crystal  symmetry  case  functional  result  measured
zinc-blende aluminum monophosphide  F-43m  -  AFQMC  bulk modulus 94 GPa  bulk modulus = 95 GPa
WMoO6  P-1  -  HISS  effective mass of electrons 0.54 m_0  -
WN (tungsten mononitride)  P-62m  at the lattice parameters of TaN  DFT (PBEsol)  ρλ along the c-axis 7.161 10⁻¹⁶ Ω m²  -
Ag2MgSnCl6  R3  -  hybrid DFT (HSE06)  calculated VBM–CBM gap 4.24 eV  -